DFT results

DFT-PBEsol run on lithium indium telluride (LiInTe2) (P-3m1), external pressure of 6 GPa finished: minimum optical phonon frequency ω_min at the Γ point (imaginary modes negative) = 106.9 cm-1
MS0 run on InB2P2Sb (P3m1) finished: calculated electronic band gap = 0.16 eV
WC run on FeCo3B2 (Fmm2) finished: magnetic moment per atom = 0.88 μB per atom
DFT-PBEsol run on Pt3Pd3Ag3In2Ga (Cmm2) finished: aggregate compressional wave velocity V_P = 4.133 km/s, speed of sound (shear waves, polycrystal) = 1.885 km/s, θ_D^el = 251.5 K
hybrid DFT (HSE06) run on SrAg3AlGa (P63/mmc) finished: calculated electronic band gap = 0.00 eV
PET-MAD-S 1.6 (machine-learned potential) run on ZnMg3SeTe2S (Pm) finished: E_f = -1.14 eV/atom
PET-OMat-S (machine-learned potential) run on Hf4AgN2S (P-6m2) finished: bulk modulus K = 151 GPa
v2-sregTM run on Cd4SbAsBr2 (I-4) finished: CBM effective mass = 0.10 mₑ
DFT (r2SCAN) run on Mo2RuNi (Cmmm) finished: E_f = 0.05 eV/atom
DFT-PBEsol run on Ga7As2Sb5 (R3m) finished: minimum optical phonon frequency ω_min at the Γ point (imaginary modes negative) = 27.21 cm-1, direction-averaged lattice contribution to the thermal conductivity at room temperature = 16.25 W/m·K, lattice contribution to the thermal conductivity normal to the c axis at room temperature = 17.34 W/m·K, κ_L along the c axis at room temperature = 14.05 W/m·K, direction-averaged lattice contribution to the thermal conductivity at room temperature with every element isotopically pure = 16.52 W/m·K
rMS-RPBEl run on SnPb3C2Ge2 (Pmm2), -1.6% (001) biaxial strain finished: average DOS within approximately ±0.2 eV of the Fermi level = 0.273 states/eV per atom
DFT (r2SCAN) run on Sr3PbSe4 (P4/mmm), +0.5% biaxial strain in the (001) plane (remark: without LO-TO splitting) finished: maximum zone-center phonon frequency (no LO-TO splitting) = 160 cm-1
DFT (r2SCAN) run on Zn2Cd3SSe4 (Imm2) (remark: without LO-TO splitting) finished: maximum zone-center phonon frequency (no LO-TO splitting) = 285 cm-1
DFT-PBEsol run on TaPd2P2 (P-3m1), in the ZrPd2P2 lattice finished: product of resistivity and electron mean free path along the c direction = 10.78 10⁻¹⁶ Ω m²
hybrid DFT (HSE06) run on Cs3PS3 (R3m), under uniaxial strain of +1.5% in the [1-100] direction finished: calculated smallest direct gap = 3.480 eV, E_strain = 0.166 meV atom⁻¹, uniaxial stress (tension positive) = 0.132 GPa
SevenNet-l3i5 (machine-learned potential) run on Y4ZrScZn6 (C2/m) finished: isotropic shear modulus μ (Hill approximation) = 25.91 GPa, Hill Young's modulus E_H = 68.68 GPa, ν_VRH = 0.325, aggregate compressional wave velocity V_P = 4.200 km/s, speed of sound (shear waves, polycrystal) = 2.137 km/s, θ_D^el = 256.1 K
DFT (r2SCAN) run on CdSnAsSb (R3m), +4.5% uniaxial strain along [0001], other dimensions held finished: average DOS within approximately ±0.2 eV of the Fermi level = 0.045 states/eV per atom, E_strain = 12.92 meV atom⁻¹, uniaxial stress (tension positive) = 2.633 GPa
r2SCAN+D3(BJ) run on Y2Cl2I3Br (P1) finished: minimum optical phonon frequency ω_min at the Γ point (imaginary modes negative) = 36.05 cm-1
SevenNet-0 (machine-learned potential) run on spinel Fe2PbO4 (remark: not the ground state) finished: isotropic shear modulus μ (Hill approximation) = 18.88 GPa, Hill Young's modulus E_H = 53.34 GPa, C11 = 134.9 GPa, C12 = 85.15 GPa, C44 = 15.69 GPa, ν_VRH = 0.413
WC run on LaYCN2O2 (P3m1) (remark: doubtful) finished: hole effective mass m_h* harmonically averaged over directions = 1.843 mₑ
DFT (LDA) run on rhombohedral ZnIn2S4 (R3m), +1.5% biaxial strain in the (0001) plane finished: minimum optical phonon frequency ω_min at the Γ point (imaginary modes negative) = 34.48 cm-1
MACE-MPA-0 (machine-learned potential) run on In4GaAs4P (Imm2) finished: volume = 27.8 Å³/atom
DFT (r2SCAN) run on LuScSi (I4/mmm) finished: volume = 21.7 Å³/atom
DFT-PBEsol run on strontium orthogermanate (Sr2GeO4) (I4/mmm), +1% (001) biaxial strain finished: static k value = 19.1